Computed values

## amorphous SiO₂ with 4.1 OH/nm², MoF6 adsorbed on a full inhibitor layer of ethanol (bound by EtOH + OH* → C2H5O* + H2O; 3.4 per nm²), 1.45 nm² of surface per supercell
rev-vdW-DF2//r2SCAN+rVV10 results
remark: not checked against measurements; one patch of a glass that a learned potential made; the slab has a lower form
molecular adsorption energy (negative if bound): -0.30 eV

## cyclo-[C(CH₂CH₃)(SiCl₃)CHCHCHCH] on Si-terminated NiSi₂(111)
detailed balance with unit sticking on r2SCAN+rVV10//rev-vdW-DF2 results
remark: the same calculation in rev-vdW-DF2 missed its lab check on binding energies
log10 of the desorption rate constant in s⁻¹ (200 °C): 8.4
log10 of the desorption rate constant in s⁻¹ (300 °C): 10.2
log10 of the desorption rate constant in s⁻¹ (400 °C): 11.5

## clean Cu(100), etch step CH3Cl(g) → CH3 (on 2 Cu) + Cl (on 4 Cu) (CH3Cl breaking its C-Cl bond), periodic surface cell, 1.01 nm² in area
r2SCAN+rVV10 results
Bader charge of the reacting Cu atom at the transition state: 0.13 e
Bader charge of the reacting C atom at the transition state: -0.03 e
Bader charge of the reacting Cl atom at the transition state: -0.47 e

## gaseous Rh(CO)(N2), name: carbonyl(dinitrogen)rhodium
ωB97X-D3(BJ) results
Rh-C distance: 1.878 Å
Rh-N distance (center to ligand): 2.058 Å
C-Rh-N angle: 180 degrees

## elementary step SiHOCH₃* + * → CH₃O* + SiH* on Si-terminated TaSi₂(101̄2)
RPBE//rev-vdW-DF2 results
remark: not checked against measurements; the surface itself rearranges
reaction energy (each species adsorbed separately): -0.23 eV

## elementary step CCHCCHCH(C)O* + * → CCHCCCH(C)O* + H* on Ru(101̄5)
harmonic transition-state theory on RPBE//rev-vdW-DF2 results
log10 of the forward rate constant in s⁻¹ (200 °C): 5.8
log10 of the forward rate constant in s⁻¹ (300 °C): 7.3
log10 of the forward rate constant in s⁻¹ (400 °C): 8.3
log10 of the backward rate constant in s⁻¹ (300 °C, per site at unit coverages): 7.7

## amorphous InGaZnO4 of low density (5.53 g/cm³), Zn atom (neighbours O at 2.02, 2.03 and 2.12 Å; H at 1.66 Å; nearest metal Zn at 2.80 Å; 1.54 Å from the defect) at an O vacancy holding one H (charge +1; as H on metal; the missing O was bonded to 1 In and 2 Zn; nearest metals Zn at 1.5 Å, Zn at 1.6 Å, In at 2.5 Å, Ga at 2.9 Å and Zn at 3.4 Å)
HSE06 on r2SCAN geometries results
remark: such values missed their lab check; a learned potential made the glass
quadrupole coupling C_Q of ⁶⁷Zn: 19.8 MHz
field-gradient asymmetry η: 0.40

## the gas-phase dissociative electron attachment e⁻ + SiF(OEt) → Si(OEt) + F⁻
CCSD(T)//ωB97X-D3(BJ) results
remark: not checked against measurements
thermochemical threshold energy at 0 K: 3.17 eV